r²SCAN run on Zr6In2C [P4/mmm] finished: ε2^inter(3 eV) = 16, ε2^inter(5 eV) = 8.7
r²SCAN run on Y5NiIr4 [P4/mmm] finished: ε2^inter(0.5 eV) = 98, ε2^inter(0.75 eV) = 65, ε2^inter(1 eV) = 36, ε2^inter(1.25 eV) = 23, ε2^inter(1.5 eV) = 17, ε2^inter(2 eV) = 9.6
r²SCAN run on BaRh2In2 [P4/nmm] finished: ε2^inter(0.5 eV) = 69, ε2^inter(0.75 eV) = 46, ε2^inter(1 eV) = 43, ε2^inter(1.25 eV) = 31, ε2^inter(1.5 eV) = 24, ε2^inter(2 eV) = 18
r²SCAN run on LaPdZn3 [P6_3/mmc] finished: ε2^inter(0.5 eV) = 63, ε2^inter(0.75 eV) = 55, ε2^inter(1 eV) = 47, ε2^inter(1.25 eV) = 40, ε2^inter(1.5 eV) = 27, ε2^inter(2 eV) = 18